Calculated properties

When HgIrLi₂ (I4/mmm) is calculated with SG4, the volume per atom is 14 Å³/atom.